Simulation summary

[DFT (r2SCAN)] FeGeTc2 in Fm-3m: enthalpy of formation = -0.10 eV per atom
[DD-r²SCANH with spin-orbit coupling] YAgS2 in Pnma: difference between the lowest direct and fundamental band gaps (E_dir − Eg) in DD-r2SCANH = 0.00 eV